First-principles data

HSE06 gives the (001) surface of LaRhIn2 (Cmcm) (15.8 Å film) a density of states within about 0.2 eV of the Fermi level of 0.429 states/eV per atom.
LDA gives silicon replacing titanium (12-fold site) in Ti$_5$Se$_4$ (I4/m) (1-in-15 replacement) (remark: doubtful: it includes the strain energy of another functional's geometry) a substitution energy of 1.01 eV.
HSE06 predicts that Ca substituting for Na in NaSc2BiO6 (R3) (1 in 4) (remark: doubtful: the moment doesn't fit the electron count, so bands are partly filled on this k-mesh) has a calculated widest gap near the Fermi level of 3.010 eV, a calculated gap between filled and empty levels of 0.000 eV, a net spin moment of the cell of 0.750 μB and a largest spin moment on one atom of 0.051 μB.
BEEF-vdW gives TiMoSeTe$_3$ (P$\bar{1}$) a density of states within about 0.4 eV of the Fermi level of 0.673 states/eV per atom.
r²SCAN gives half-Heusler TiIrAs a volume of 17.1 Å³ per atom.
HSE06 gives Sr$_4$Ag$_4$TeS$_3$Br$_4$ (I4mm) (remark: doubtful: the cell and its end members may not have kept one structure) an energy of mixing from SrAgTeBr and SrAgSBr in the P4/nmm structure of 14.60 meV/atom.
LDA gives NiAlNO (P4/nmm) a density of states within about 0.2 eV of the Fermi level of 0.514 states/eV per atom.
r²SCAN predicts that the (100) surface of W7Ag (Cmmm) (7.9 Å film) has a surface energy of 3.53 J/m².